Calculated properties

compound  symmetry  theory  remark  enthalpy of mixing ΔH_mix from the Immm end members Pb3SSe2 and Sn3SSe2 [meV/atom]
PbSn5S2Se4  C2/m  SOGGA  doubtful: the cell and its end members may not have kept one structure  0.412